Computed values

Crystal; Symmetry; System; Method; Remark; Result
SnPb₂SeTe₂; P3m1; -; rev-vdW-DF2; -; effective mass of electrons 0.12 m_e
germanium(II) sulfide (GeS); F4̄3m; -; optB88-vdW; doubtful: it includes the strain energy of another functional's geometry; total energy with respect to the NaCl-type structure 292.9 meV atom⁻¹
SnSi₂ (tin silicide); I4̄m2; -2.25% equibiaxial strain in (001); PET-OMAD-S (machine-learned potential); -; "strain-induced change in total energy 8.007 meV atom⁻¹; average in-plane stress (tensile positive) -2.388 GPa"
SnSi₃C₄; Amm2; +3% [001] uniaxial strain; PBE; -; "unit cell dimension a 3.195 angstrom; cell parameter along the b axis 6.407 angstrom; cell parameter along the c axis 9.406 angstrom; crystallographic density Dx 4.329 g cm⁻³; average distance from each atom to its closest neighbor 1.934 angstrom; minimum first-shell coordination distance d_min of Si 1.861 angstrom"
LuAl2BO6; R32; -; PBE; doubtful: it includes the strain energy of another functional's geometry; heat of formation -2.56 eV atom⁻¹
caesium hexafluoroplatinate(IV) (Cs₂PtF₆); P3̄m1; -; PET-MAD-S 1.6+D3(BJ) (machine-learned potential); -; V/N 18.3 Å³/atom
Sn₂Ge₂SeSTe₂; Pm; +1.5% equibiaxial strain in (001); LDA; doubtful; strain-induced change in total energy 2.012 meV atom⁻¹
alpha-anhydrous cadmium sulfate; -; +1.5% equibiaxial strain in (001); PBE0@PBE; -; calculated lowest direct band-gap energy E_dir 5.755 eV
CoAg intermetallic; P3m1; -1.5% equibiaxial strain in (0001); optB88-vdW; -; calculated E_gap 0.00 eV
Fe5NiSnGe; Amm2; -; PBE; -; heat of formation -0.02 eV atom⁻¹
LaTa₃O₉ (lanthanum tantalum oxide); C2/m; -0.8% [001] uniaxial strain; PBEsol; -; "first-shell La bond distance (max.) 2.790 angstrom; average strain perpendicular to the loading direction 0.299 %"
InGaAs₂ (indium gallium arsenide); P3m1; +1.5% equibiaxial strain in (112̄0); PBEsol; without LO-TO splitting; ω_max(Γ) 240 cm-1
TaMoSe₄ (tantalum molybdenum selenide); P6̄m2; +1% equibiaxial strain in (0001); revPBE; -; electronic density of states near the Fermi level (within about 0.2 eV) 0.425 states/eV per atom
V2RuFe; P4/mmm; -1.6% biaxial strain in the (100) plane; PBE; -; "electronic density of states near the Fermi level (within about 0.2 eV) 1.193 states/eV per atom; spin polarization around the Fermi energy 42.16 %; largest local magnetic moment (spin contribution) 1.299 μB"
VMoN₂ (vanadium molybdenum nitride); P3m1; -1.5% equibiaxial strain in (0001); PBEsol; -; "unit cell dimension a 2.740 angstrom; cell parameter along the c axis 10.99 angstrom; crystallographic density Dx 8.128 g cm⁻³; average distance from each atom to its closest neighbor 2.075 angstrom; minimum first-shell coordination distance d_min of V 2.040 angstrom; first-shell V bond distance (max.) 2.070 angstrom"
hafnium titanate (HfTiO₄); Pc; -2.4% biaxial (001) strain at constant perpendicular cell length; PBEsol; -; softest optical mode frequency at q = 0 (negative if unstable) 133.3 cm-1